Calculated properties

Task: estimate the DFT-LDA result for monoclinic (P21/c) HfO2 with La on 3.12% of the cation sites and P on 3.12% of the cation sites (stress-free, one quasi-random Hf30LaPO64 cell) (remark: not checked against measurements).
Answer: shortest pseudocubic lattice parameter 5.077 Å, median of the three pseudocubic lattice parameters 5.146 Å and max(a_pc, b_pc, c_pc) 5.275 Å

Task: estimate the r²SCAN result for chromium substituting for gallium (Cr_Ga) in alpha-Ga2O3 (charge q = 0, 2S = 3).
Answer: distance of the chromium atom from its nominal lattice position 0.09 Å

Q: What does HSE give for iron substituting for hafnium (Fe_Hf) in HfZrO4 [Pc] (overall spin moment 5 μB when the defect charge is +1, 6 μB when it is 0) (remark: the same atoms are lower as another defect; the spin is unsure; such energies were too low in their lab check)?
A: The vertical photoluminescence energy for electron capture at charge +1 is 3.64 eV.

Task: estimate the r²SCAN result for Al at the Σ3 (112)[1-10] symmetric tilt grain boundary of bcc W (one impurity atom per 0.74 nm²) (remark: this method missed its lab check).
Answer: segregation energy at the most stable site, relative to a substitutional site in bulk W (negative = favorable segregation) -0.19 eV

Task: estimate the LAK ΔSCF on r2SCAN geometries result for an In atom (with a share of the trapped electrons; neighbours O at 2.08, 2.13, 2.13 and 2.32 Å; H at 2.36 Å; nearest metal Ga at 2.78 Å; 2.23 Å from the defect) at an O vacancy with one H 2.2 Å away (charge -1; as H on metal; the missing O was bonded to 3 In and 1 Ga; the metals nearest to the vacant site are Ga at 1.6 Å, In at 2.2 Å, In at 2.5 Å, In at 2.5 Å and Ga at 3.4 Å) in amorphous mixed oxide of indium, gallium and zinc in the atomic proportions 2:1:2 (remark: not checked against measurements; a learned potential made the glass; it may ionize in a larger cell; metals trap two of the electrons, and in HSE06 such forms are almost never as stable as charge +1; without the cell's charged background, about 0.2 eV higher per unit of positive charge).
Answer: In 3d chemical shift in binding energy, referenced to the average of all In sites in the defect-free film -0.18 eV

Task: estimate the r²SCAN result for Ru diffusion along the coincidence interface of Cu(111) with Ru(0001) (heterointerface cell of 13:12 surface cells at 16.1°, Ru lattice strained to fit by -2.7% and -2.7%) (remark: this method missed its lab check; an idealized interface).
Answer: Arrhenius activation energy for diffusion along [-101], including any point-defect formation term 1.73 eV, Arrhenius activation energy for diffusion along [1-21], including any point-defect formation term 1.73 eV, activation energy difference relative to bulk diffusion, along the easiest direction -0.66 eV and Q_gb − Q_v + E_seg (minimum over directions, E_seg < 0 for segregation) -1.07 eV

Task: estimate the GGA-PBEsol result for a single Sn atom adsorbed on Si(111) with a monolayer of Cl (one atop each top-layer Si atom) (remark: the same calculation in r2SCAN+rVV10 missed its lab check on metal adatoms; the adatom is metastable, as it's lower once it enters or rearranges the surface).
Answer: E_ad, free-atom reference (negative for exothermic adsorption) -1.392 eV

Q: What does RPBE//rev-vdW-DF2 give for the reaction HI* → H* + I* on Ru/Si-terminated CsCl-type RuSi(110) precovered with 5.1 I per nm² (supercell area of 0.97 nm²) (remark: the clean surface's value is doubtful)?
A: The ΔΔE_TS (covered − clean, each vs. gas phase) is 0.60 eV.

Q: What does HISS give for Cd on C's site in C [Fd-3m] (net spin 2 μB at charge 0 and 1 μB at charge -1)?
A: The mass-weighted structural difference ΔQ = (Σ m_i ΔR_i²)^½ between charge states 0 and -1 is 0.64 amu^½ Å and the ΔR_max between charge states 0 and -1 is 0.04 Å.

Q: What does HSE06 ΔSCF on r2SCAN geometries give for the vacancy–sulfur complex (v_Ga–S_As) in GaAs (charge -2, atom: As with 3 Ga at 2.42 to 2.43 Å, 2.2 Å from the defect) (remark: such values missed their lab check; one k-point can split like atoms by about 0.3 eV)?
A: The As 3d core-level shift relative to the perfect crystal is -1.16 eV.

Task: estimate the transition-state theory on r2SCAN+rVV10 result for the etch step (*N)SiF3 + HF(g) + NH3(g) → *NH + NH3(g) + SiF4(g) (HF breaking the last Si-N back bond, with NH3 as the proton's relay; once the site has reacted with 2 HF; the site also has a dative bond to *NH2) on β-Si3N4(10-10) (NH2: 4.5 nm⁻², NH: 4.5 nm⁻²) (cell area 1.32 nm²) (remark: this method missed its lab check on barriers; the products lie above the transition state).
Answer: log base 10 of the per-second reaction rate constant of the adsorbed species at 25 °C -4.5, log base 10 of the per-second reaction rate constant of the adsorbed species at 250 °C 2.5 and log base 10 of the per-second reaction rate constant of the adsorbed species at 600 °C 6.2

Q: What does B3LYP-D4/C-PCM give for the first transition state in the aqueous cleavage of the Si-H bond of Si(OSiH3)(SiH3)2-H (a cluster model of silicon's native oxide) by OH⁻ with N(CH3)4⁺ (3 further explicit waters, etchant at 1 mol/L, its parts already together, associative path; at this point: Si-O forms and H transfer)?
A: The Si-H bond distance (bond to the leaving group) is 1.477 Å, the modulus of the imaginary frequency ω_i is 458 cm⁻¹, the length of the forming Si–O bond is 2.545 Å and the entering group–reaction centre–leaving group angle is 73 degrees.

Q: What does LDA on r2SCAN+rVV10 geometries give for a Pca2_1 Hf0.5Zr0.5O2 (100) slab in vacuum (6 cation layers) (polar axis c, Hf and Zr in alternate planes, 1×2 cell, bare, doped with 1 Y for Hf and 1 interstitial H per 51 Å² cell, dopants in the middle layers) (remark: not checked against measurements; the doped film is only metastable; its sign can depend on which middle layer the dopants took)?
A: The vacuum-level shift on doping at the face where the level was initially higher minus that at the face where it was initially lower is -0.31 eV.

Task: estimate the harmonic transition-state theory on r2SCAN+rVV10//rev-vdW-DF2 result for the dissociation of adsorbed MoO2Br2 into adsorbed MoOBr2 and O on Cl-covered, Si-terminated tetragonal MoSi2(112) (8.1 Cl nm⁻²) (supercell area of 1.24 nm²) (remark: the same calculation in rev-vdW-DF2 missed its lab check on clean surfaces' barriers; the layer has a lower arrangement that the search missed; the surface itself rearranges; the layer rearranges into a higher form than its reference, and a lower one may exist; may include a further rebuilding of the surface; any barrier to entering the layer is left out; may be too fast, as any rise to the separated fragments isn't counted).
Answer: common logarithm of the reaction probability per surface collision from the gas phase at 300 °C, layer blocking not included 0.0

Task: estimate the r2SCAN+rVV10 result for the band of the O-H stretch of OH bonded to Si (2 modes per cell) at the reacting site before the step O-H* + SiMe3(OEt) → O-SiMe2(OEt)* + CH4 on amorphous SiO2 with 4.1 OH per nm² (1.5 nm² cell) (remark: not checked against measurements; one small patch, and a learned potential made the glass).
Answer: integrated IR absorption intensity per cell, polarised along the surface normal 65 km/mol

Task: estimate the binary-encounter-Bethe (BEB) theory on G0W0 levels//ωB97X-D3(BJ) result for gaseous Co(C2H4) (name: (ethylene)cobalt) (remark: not checked against measurements; a ground state's spin is unsure; spin-contaminated).
Answer: ⟨σ_ion v⟩ for Maxwellian electrons at kT_e = 2 eV 1.1e-15 m³/s, ⟨σ_ion v⟩ for Maxwellian electrons at kT_e = 3 eV 5.1e-15 m³/s, ⟨σ_ion v⟩ for Maxwellian electrons at kT_e = 5 eV 2.2e-14 m³/s and ⟨σ_ion v⟩ for Maxwellian electrons at kT_e = 10 eV 8.6e-14 m³/s

Task: estimate the LC-ωPBE-D3(BJ)/SMD//B3LYP-D4 with no outer waters result for the aqueous conversion of [Sn(NO3)2(H2O)2] (roughly pentagonal pyramidal, singlet, ligand bound by 4 O) to [Sn(NO3)2(H2O)] (seesaw, singlet, ligand bound by 3 O) (balanced by liquid water; ligand, in any protonation state: nitrate) (remark: not checked against measurements).
Answer: standard Gibbs energy change (ΔG°, 25 °C) -8.3 kJ mol⁻¹

Task: estimate the TASK on r2SCAN geometries result for InN (P63mc) with Te on 2.78% of the N sites (8.9×10²⁰ cm⁻³) (periodic array of neutral dopants, at the undoped r2SCAN lattice, no spin-orbit coupling) (remark: not checked against measurements).
Answer: calculated undoped band-gap energy E_g0 0.585 eV

Task: estimate the one-shot HSE06 on r2SCAN+rVV10 orbitals and geometries result for an unsupported (0001) film of hexagonal (P-3m1) La2O3, 6 cation layers thick (indexed on a 3.9 × 3.9 × 6.1 Å cell, 2×2 cell, bare, doped with 1 Hf for La and 1 N for O per 53 Å² cell, dopants in the middle layers) (remark: not checked against measurements; the k-mesh can miss a band edge).
Answer: ionization energy (IE) on the side with the higher vacuum energy 6.13 eV, surface ionization potential on the side where the vacuum level lies lower 5.82 eV, E_vac − E_CBM at the surface with the higher vacuum level 1.22 eV, electron affinity (EA) on the lower-vacuum-level side 0.91 eV and calculated band gap (counting any surface states) 4.92 eV

Q: What does r2SCAN+rVV10 give for wz-ZnO with Al and compensating vacancies on 8.33% and 4.17% of the cation lattice sites, respectively (0 GPa, one Zn42Al4O48 quasirandom supercell, spatially uniform +P to −P switching through P6_3/mmc)?
A: The P_s = ΔP/2 along the c axis is 85.1 μC/cm², the mean anion travel with respect to the cation sublattice is 1.226 Å and the path-averaged effective charge of an anion is -2.00 e.

Task: estimate the HSE06 on r2SCAN geometries result for Zn2SnO4 (P4122) with Hf at 3.1×10²¹ cm⁻³ on 12.5% of Zn sites (dopants: neutral and periodic, site neighbors: 6 O, lattice: undoped r2SCAN, site symmetry: 1, SOC: off) (remark: not checked against measurements; another form is close in energy, and other methods may prefer it).
Answer: ΔE_V on doping (host-core aligned) -0.080 eV, Bloch spectral weight of the VB edge 64 % and Hf character of the VBM 0.7 %

Task: estimate the r2SCAN on HSE06 geometries result for the zinc–carbon complex (Zn_Al–C_O) in alpha-Al2O3 (charge +2, spin 1/2, about C1 symmetry, nucleus: O with 4 Al at 1.83 to 1.98 Å, 2.53 Å from the atom with the most spin).
Answer: ¹⁷O nuclear quadrupole coupling e²Qq/h 2.68 MHz and N↑ − N↓ in the atom's Voronoi cell 0.038 electrons

Task: estimate the BEEF-vdW on rescaled rev-vdW-DF2 geometries result for Al-terminated NiAl(100) with one Ni atom 1.4 Å below the surface replaced by H (H displaced to one side of the vacant site, energy includes forming the vacancy) (remark: the same calculation in rev-vdW-DF2 missed its lab check on pure metals; the clean slab may be magnetic; metastable, as the impurity lies lower away from the site).
Answer: E_f(H_Ni) with μ_H = ½ E(H2, g) and μ_Ni from ferromagnetic bulk Ni 1.58 eV

Task: estimate the DD-PBE0 on HSE06 geometries result for C on O's site next to Ta on Hf's site in monoclinic HfO2 [P21/c] (charge +2, spin 1/2, on the O site with 3 Hf at a mean 2.08 Å, about C1 symmetry, nucleus: Ta with 6 O at 1.98 to 2.19 Å and 1 C at 2.05 Å, part of the defect, 2.05 Å from the atom with the most spin).
Answer: N↑ − N↓ in the atom's Voronoi cell 0.049 electrons